Computed values

At the r2SCAN+rVV10 level, C10H14CdN4O4 [P-1] shows an electrons per atom (filled shells, N 2p) of 3.4, a band centre from the valence band top (filled shells, N 2p) of -4.69 eV, an electrons per atom (filled shells, H 1s) of 0.6 and a band centre from the valence band top (filled shells, H 1s) of -5.54 eV.
At the r²SCAN level, CuCoS4 [P2/m] shows a magnetisation of 0.14 T and a spin polarisation at Fermi level of 17 %.
According to r²SCAN, Y2GeSi [Amm2] (remark: metallic, and in good metals electrons carry most of the heat) has a bulk over shear modulus of 1.35, a longitudinal sound speed of 5.83 km/s, a transverse sound speed of 3.56 km/s, a mean sound speed of 3.93 km/s, a Debye temperature of 416 K and a minimum lattice thermal conductivity of 0.91 W/(m K).
According to r2SCAN+U+rVV10, CsMnICl6 [C2] has an electron effective mass of 8.00 m_e.
At the r2SCAN+rVV10 shifted to the HSE06 gap level, C12H17Cl3N2Pd [P-1] shows an onset of direct absorption at 1 per μm of 3.97 eV, a calculated onset above band gap of 0.02 eV, an onset of direct absorption at 10 per μm of 4.15 eV, a direct absorption at 589 nm of 0.00 per μm and an efficiency of an ideal solar cell 0.5 μm thick by direct absorption of 0.0 %.
At the r²SCAN level, Ti4MoSe4 [I4/m] shows a mean Bader charge (Ti) of 1.30 e, a mean Bader charge (Mo) of -0.26 e and a mean Bader charge (Se) of -1.23 e.
According to r2SCAN+rVV10, Cs2Ce2SnS6 [C2/m] has a field gradient Vzz (Cs) of -11.9 ×10²¹ V/m², a field gradient's asymmetry (Cs) of 0.22, a quadrupole coupling size (Cs) of 0.988 MHz, a highest NQR line (Cs) of 0.211 MHz, a field gradient Vzz (Sn) of -1.45 ×10²¹ V/m² and a field gradient's asymmetry (Sn) of 0.16.
According to r²SCAN, Sr2CaPt [Pnma] (remark: metallic, and in good metals electrons carry most of the heat) has a bulk over shear modulus of 2.15, a longitudinal sound speed of 2.97 km/s, a transverse sound speed of 1.59 km/s, a mean sound speed of 1.78 km/s, a Debye temperature of 161 K and a minimum lattice thermal conductivity of 0.32 W/(m K).